First-principles data

DFT (PBEsol) predicts that tetragonal Ti2VPtN (P4/mmm) (-1% isotropic strain within the (110) plane) has a volume of 12.7 Å³ per atom.
TPSS gives tetragonal barium iron tantalate (P4/mmm) (constrained to the Sr2FeTaO6 lattice) a magnetic moment of 0.39 μB per atom.
WC predicts that MgZrN2 (I41/amd) has an electron effective mass of 0.25 electron masses.
PBEsol+U predicts that SrNiYTaO6 (F-43m) has a largest spin moment on one atom of 1.693 μB.